Simulation summary

Q: What does r²SCAN give for Ru3Ge in P63/mmc?
A: The ΔHf is 0.12 eV per atom.